With hybrid DFT (HSE06), we obtain for a vacant O site paired with substitutional Si on the Hf site in monoclinic HfO2 (charge -1, spin 1/2, on the O site with 3 Hf at a mean 2.08 Å, about C1 symmetry, nucleus: O with 1 Si at 1.74 Å and 2 Hf at 2.09 to 2.13 Å, 1.74 Å from the atom with the most spin) (remark: the sign means little, as η is near 1) a quadrupole coupling eQVzz/h of ¹⁷O of -2.62 MHz and a field-gradient asymmetry η of 0.92.

With r²SCAN on HSE06 geometries, we obtain for substitutional P on the Si site paired with substitutional C on the O site in α-quartz SiO2 (charge 0, spin 1/2, about C1 symmetry, nucleus: O with 1 P at 1.57 Å and 1 Si at 1.64 Å, 2.65 Å from the atom with the most spin) a quadrupole coupling eQVzz/h of ¹⁷O of -7.01 MHz and a net spin on the atom (in its Voronoi cell) of 0.040 electrons.